We ran r2SCAN+rVV10 on tetragonal LaCuSiTe4 in P4/nbm and found that its volume is 28.8 Å³ per atom.

We ran r2SCAN+rVV10 on hexagonal MoMnSb2 in P6_3/m and found that its magnetic moment is 0.00 μB per atom.

We ran HSEsol on tetragonal BaSb2Te4 in I-42d (remark: the crystal is unstable) and found that its energy given off on taking up O2 is 6.81 eV per molecule.

We ran r2SCAN on tetragonal Nb2Mo2Mn8InAlSn2 in P4/mmm and found that its volume is 16.0 Å³ per atom.

When YBi2SbO7 in Amm2 (no spin) is calculated with r2SCAN, the volume is 14.1 Å³ per atom.

When orthorhombic BeAl2TiO6 in Pnma is calculated with r2SCAN+U, the shear modulus is 140 GPa and the Young's modulus is 350 GPa.

We ran r2SCAN+rVV10 on monoclinic Ni2Sc2Te5 in P2_1/m and found that its largest atomic moment is 0.55 μB, its magnetisation is 0.00 T, its size of the spin polarisation at Fermi level is 0.00 % and its lead of parallel spins over the best other order is -9 meV per magnetic atom.

When half-Heusler lithium zinc phosphide is calculated with LAK, the formation energy is -0.67 eV per atom.

We ran r2SCAN on hexagonal YCo3Cu2 in P6/mmm and found that its bulk modulus is 127 GPa.

When monoclinic scandium thiophosphate (ScPS4) in C2/m is calculated with HSE06, the calculated band gap is 2.41 eV.

When orthorhombic K4CdO3 in Imm2 is calculated with DD-RSH-CAM with spin-orbit coupling, the calculated band gap is 4.26 eV.

We ran r2SCAN on a (10-1)-oriented surface of monoclinic NaNi4O8 in C2/m and found that its surface energy is 0.75 J/m².

When orthorhombic ZnNi2GeO5 in Imma is calculated with r2SCAN+U, the formation energy is -1.60 eV per atom.

When trigonal Zn3NiTe5 in P3m1 is calculated with r2SCAN+rVV10 (remark: the magnetic order is undecided), the largest atomic moment is 0.18 μB, the magnetisation is 0.01 T, the size of the spin polarisation at Fermi level is 72 % and the lead of parallel spins over the best other order is 0.0 meV per magnetic atom.

We ran r2SCAN on orthorhombic AuAl5Si4 in Pmm2 and found that its calculated band gap is 0.00 eV.

When Y3BiO6 in R-3m is calculated with r2SCAN+rVV10, the magnetic moment is 0.00 μB per atom.

When orthorhombic Li2RhGeO6 in Pnn2 is calculated with r2SCAN, the largest atomic moment is 1.05 μB, the magnetisation is 0.00 T and the lead of parallel spins over the best other order is -57 meV per magnetic atom.

We ran r2SCAN+rVV10 on a (213)-oriented surface of tetragonal Cu3BeTe4 in I-42m and found that its surface energy is 0.58 J/m².

When SrCuIn5 in Cm is calculated with r2SCAN, the volume is 25.6 Å³ per atom.

We ran r2SCAN+rVV10 on triclinic BiCu4O3 in P-1 and found that its formation energy is -0.62 eV per atom.

When L10 CoNi in P4/mmm (double counting: fixed, bands: pbesol, kelvin: 600) is calculated with PBEsol+DMFT at 600 K with a fixed double counting, paramagnetic, the paramagnet's gap by DMFT is 0.0 eV, the mass enhancement by DMFT is 2.31, the electronic heat capacity coefficient γ by DMFT, per formula unit is 39.5 mJ/(mol K²), the paramagnet's largest lasting local moment along one axis by DMFT is 1.02 μB and the largest instantaneous local moment along one axis by DMFT is 1.68 μB.

When hexagonal Ca3TeSe2 in P6_3/mmc is calculated with r2SCAN, the calculated band gap is 1.90 eV.

When tetragonal Fe2CuGe in P4/mmm is calculated with r2SCAN, the formation energy is -0.03 eV per atom.

We ran r2SCAN+rVV10 on tetragonal ordered AlSb0.8P0.2 in I-4 and found that its calculated least direct gap is 1.80 eV.